Computed values

Within r²SCAN molecular dynamics, the recoil ejection of CuCl from the surface of surface obtained by adding 6.1 Cl atoms per nm² to bare Cu(111) (CuCl with its shared ligands kicked outward normal to the surface, its Cu bonded to 9 surface Cu atoms and its Cl atoms making 2 bonds to surface Cu, Cu 1.86 Å under the uppermost atom, 0.66 nm², 0 K, one run at 6.766 eV recoil) is found to have a CuCl center-of-mass kinetic energy along the surface normal at 15.18 fs of 6.16 eV, a CuCl center-of-mass kinetic energy along the surface normal at 30.37 fs of 5.30 eV, a CuCl center-of-mass kinetic energy along the surface normal at 45.85 fs of 4.57 eV, a CuCl center-of-mass kinetic energy along the surface normal at 62.72 fs of 3.90 eV, a CuCl center-of-mass kinetic energy along the surface normal at 81.31 fs of 3.34 eV and a CuCl center-of-mass kinetic energy along the surface normal at 103.49 fs of 2.86 eV.
Within DFT-r2SCAN, an In atom (bonded to 6 O; 3.92 Å from the defect) at an O vacancy holding one H (charge +1; as H on metal; the missing O was bonded to 3 In and 1 Ga; nearest metals In at 2.3 Å, In at 2.4 Å, Ga at 2.4 Å, In at 2.5 Å and Ga at 2.8 Å) in amorphous In-Ga-Zn-O (In:Ga:Zn = 2:3:1) (remark: such values missed their lab check, which had only other elements; a learned potential made the glass) is found to have a ¹¹⁵In NMR quadrupolar coupling parameter C_Q of -239 MHz and an electric-field-gradient (EFG) asymmetry η of 0.73.
Within optB88-vdW//rev-vdW-DF2, SiI$_3$OCH(CH$_2$N(CH$_3$)$_2$)(CH$_3$) on the Ni/Si-terminated NiSi(010) surface (axis convention b < a < c) (remark: the same calculation in rev-vdW-DF2 missed its lab check on binding energies; the surface itself rearranges) is found to have a Gibbs free energy change on adsorption (harmonic) at 200 °C and 10 Pa of -0.22 eV, a Gibbs free energy change on adsorption (harmonic) at 300 °C and 10 Pa of 0.10 eV and a Gibbs free energy change on adsorption (harmonic) at 400 °C and 10 Pa of 0.42 eV.
the vapor-phase conversion of RhHF$_5$ and AlH$_3$ into RhH$_2$F$_4$ and AlH$_2$F by exchange of ligands was studied in ωB97X-D3(BJ) (remark: a species has a lower, rearranged form), where its R_Rh–F (reacting bond in reactant 1) equals 1.90 angstrom, its MBO of the reacting Rh–F bond in reactant 1 equals 0.77 and its atomic charge of Rh in the first reactant from Hirshfeld population analysis equals 0.92 e.
Within transition-state theory with Eckart tunneling on r²SCAN-D4//ωB97X-D3(BJ), the gas-phase reaction Si(CH$_3$)(NH$_2$)$_3$ + NH$_3$ → Si(NH$_2$)$_4$ + CH$_4$ (remark: the same calculation in ωB97M-V missed its lab check on rates) is found to have a log₁₀ of the rate coefficient in cm³ molecule⁻¹ s⁻¹ at 100 °C in the high-pressure limit of -37.6, a log₁₀ of the rate coefficient in cm³ molecule⁻¹ s⁻¹ at 200 °C in the high-pressure limit of -32.7, a log₁₀ of the rate coefficient in cm³ molecule⁻¹ s⁻¹ at 300 °C in the high-pressure limit of -29.4 and a log₁₀ of the rate coefficient in cm³ molecule⁻¹ s⁻¹ at 400 °C in the high-pressure limit of -27.1.
Within HSE06 on r²SCAN geometries, interstitial Be at the threading edge (a-type) dislocation in gallium nitride (GaN) (P6$_3$mc, No. 186) (Burgers vector 1/3⟨11-20⟩, line along [0001], glide plane (1-100), core structure: 8 ring, one defect per 10.4 Å of line) (remark: the same calculation in r2SCAN missed its lab check in Si; the clean core has a lower form, which was corrected for; the core shifts or is rebuilt, so it depends on the defects' spacing) is found to have a segregation energy from the bulk (charge state +2) to the dislocation core (charge state 0), Fermi level at mid-gap, sign chosen so that positive means attraction of 4.23 eV and a defect–dislocation binding energy for q = +2, positive for attraction of 3.36 eV.
Within rev-vdW-DF2 on r²SCAN+rVV10 geometries, the reaction Ca-O + H2 → Ca-H + H-O of one molecule with one Ca-O bond in vitreous CaMgSi$_2$O$_6$ (typical-bond average, N = 3) (remark: barely checked against measurements; a learned potential made the glass; probably about 0.2 eV too low, to judge by coupled cluster on molecules; the search is unsure in glasses with a metal; many such bonds gave no path; at some sites the attacked bond doesn't fully break; at some sites it includes a lasting rearrangement of the glass) is found to have an energy of the activated complex relative to the free gas and the bare glass of 2.43 eV.
Within rev-vdW-DF2, SiH(CH$_3$)$_3$ adsorbed on an Ir(111) slab already carrying 2.5 Me-amd per nm² (1.61 nm² cell, Me-amd: N,N'-dimethylacetamidinate) is found to have a net Bader charge of the adsorbate of -0.03 e, a change in surface work function after adsorption of 0.19 eV and a highest adsorbate normal-mode frequency (harmonic approximation) of 3013 1/cm.